Simulation summary

formula & space group & system & theory & remark & result & measured \\
\hline
La3Au3Sb2AsH3 & R3 & - & r2SCAN & - & volume 20.3 Å³/atom & - \\
SiS2 (silicon disulfide) & P3221, #154 & at 4.5 gigapascals & r²SCAN+D3(BJ)-ATM & - & computed smallest direct gap 2.646 eV & - \\
InSe3Y & R3c, #161 & - & r2SCAN & - & electron effective mass 0.30 m_e & - \\
Mg2HgSSe2 & P3m1 & - & N12 & - & elastic Debye temperature 214.9 K & - \\
Hg5Pb3S6Se2 & P3m1, #156 & in the Cd3Hg5S6Se2 lattice & HSE06 & doubtful & computed smallest direct gap 0.625 eV & - \\
C2Ge3Sn3 & Cm, #8 & - & r2SCAN & without LO-TO splitting & highest zone-center phonon 601 cm-1 & - \\
BeSeTeZn & Pmm2, #25 & uniaxial strain ε = +1.2% along [001] & r2SCAN & - & volume 22.8 Å³/atom & - \\
As2B3Sb & P3m1, #156 & -2.25% equibiaxial strain in (10-10) & PBEsol & - & volume 14.4 Å³/atom & - \\
Br5ClGaLuRb2 & P1, #1 & - & PBEsol & - & computed band gap 3.18 eV & - \\
GaO2PS2 & P1, #1 & - & HSE06 & - & formation energy -1.33 eV/atom & - \\
GeIr2Ni2Si & P4mm, #99 & - & PBEsol+DMFT & - & largest lasting moment of a d shell in the paramagnet 0.098 μB; largest instantaneous moment of a d shell 0.988 μB; mass enhancement of the quasiparticles 1.166 & - \\
CdMgPd4Pt4 & C2/m, #12 & - & optB88-vdW & - & density of states within about 0.4 eV of the Fermi level 1.014 states/eV per atom & - \\
AuCu5In2 & I4/mmm, #139 & - & MACE-MPA-0 (machine-learned potential) & - & shear modulus (Hill average) 36.74 GPa; Young's modulus (Hill average) 99.29 GPa; elastic constant C11 162.6 GPa; elastic constant C12 74.86 GPa; elastic constant C13 98.10 GPa; elastic constant C33 132.8 GPa & - \\
AsIn3P2 & Pmn21, #31 & - & PET-OMAD-S (machine-learned potential) & - & elastic Debye temperature 269.6 K & - \\
AgCu2Pt & Ama2, #40 & - & PET-MAD-S 1.6 (machine-learned potential) & - & shear modulus (Hill average) 43.03 GPa; Young's modulus (Hill average) 117.5 GPa; Poisson's ratio (Hill average) 0.365; longitudinal speed of sound in a polycrystal 4.004 km/s; transverse speed of sound in a polycrystal 1.845 km/s; elastic Debye temperature 256.0 K & - \\
RbSnInBr5Cl & P1 & - & GW (G0W0@r²SCAN) & - & computed band gap 4.01 eV & - \\
PbS & F-43m & - & N12-SX & - & computed band gap 1.41 eV & PbS (phase not stated): band gap = 0.41 eV (direct, bulk) \\
In4O8Sn & C2/m, #12 & - & r²SCAN+D3(BJ) & - & formation energy -1.80 eV/atom & - \\
MgSe2Zn & P-4m2, #115 & at 1 gigapascals & WC & - & computed band gap 1.78 eV & - \\
CaGaIrSi & R3m, #160 & - & PET-OMAD-S (machine-learned potential) & - & volume 19.4 Å³/atom & - \\
AgAlMnTe3 & Cm, #8 & - & PBEsol & not the ground state & formation energy -0.15 eV/atom & - \\
Ge3Y & Cmcm, #63 & - & HSE06 & - & volume 20.5 Å³/atom & - \\
Zr2S4Br3Cl & P1 & - & r²SCAN+D3(BJ) & - & computed band gap 1.66 eV & - \\
Cd4SSe2Te & R3m & - & r2SCAN & - & density 6.772 g/cm³; mean distance to the nearest neighbour 2.835 Å; lattice constant a 4.039 Å; lattice constant c 39.95 Å; mean distance from the Cd site to its 6 nearest neighbours 2.867 Å & - \\